Computed values

The (100) surface of Zr3TaN2 in Cmcm (11.4 Å film) was studied in r2SCAN+D3(BJ)-ATM, where its E<sub>surf</sub> equals 2.62 J/m².
Within vdW-DF3-opt2, tetragonal NiRh<sub>8</sub>(001) in I4/mmm, No. 139 (7.5 Å film) (remark: doubtful: it includes the strain energy of another functional's geometry) is found to have an E<sub>surf</sub> of 2.78 J/m².
fluorite CaF<sub>2</sub>(311) (11.5 Å film) was studied in WC (remark: doubtful: it includes the strain energy of another functional's geometry), where its E<sub>surf</sub> equals 0.95 J/m². In the lab, CaF2 (Fm-3m) shows a surface energy of 0.45 J/m² (experimental).
Within r2SCAN meta-GGA, trigonal Ga<sub>3</sub>NPSb(11-20) in P3m1, No. 156 (3.7 Å film) is found to have an E<sub>surf</sub> of 0.14 J/m².
tetragonal HgTl<sub>2</sub>SiTe<sub>4</sub>(001) in I-42m, No. 121 (10.5 Å film) was studied in HSE06 hybrid DFT (remark: doubtful: it includes the strain energy of another functional's geometry), where its E<sub>surf</sub> equals 0.55 J/m².
Within r2SCAN+D4+SOC, hexagonal CdO(10-11) in P6<sub>3</sub>/mmc, No. 194 (8.2 Å film) (remark: doubtful: it includes the strain energy of another functional's geometry) is found to have an E<sub>surf</sub> of 1.18 J/m². Measurements on CdO (Fm-3m) find a mean surface energy of 0.5 J/m² (rough surface enthalpy from heat of dissolution of powder, heat of solution calorimetry).
rhombohedral Zn<sub>4</sub>BeS<sub>3</sub>Te<sub>2</sub>(11-20) in R3m, No. 160 (7.9 Å film) was studied in HSE06 hybrid DFT, where its E<sub>surf</sub> equals 0.10 J/m².
Within DFT (PBEsol), orthorhombic ZnLa<sub>2</sub>Ca(001) in Immm, No. 71 (12.3 Å film) is found to have an E<sub>surf</sub> of 1.10 J/m².